First-principles data

According to DSH, Gd substituting for Sr (4-fold site) in SrHfO3 (space group Cmcm) (1 in 8) has a calculated ε(lowest unoccupied) − ε(highest occupied) of 0.000 eV.
At the r²SCAN level, Ga4 Se1 Si2 Te1 (space group I-4, #82) shows a directional harmonic mean hole mass ⟨1/mh*⟩⁻¹ of 0.179 m₀, an arithmetic mean of the Voigt and Reuss shear moduli of 36.72 GPa, a modulus of elasticity (Hill average) of 91.61 GPa, a mixing enthalpy with respect to I-42d Ga2SiTe and I-42d Ga2SiSe of 9.412 meV per atom, a Poisson's ratio from the Hill-averaged bulk and shear moduli of 0.248 and a longitudinal acoustic velocity (polycrystalline average) of 4.877 km s⁻¹.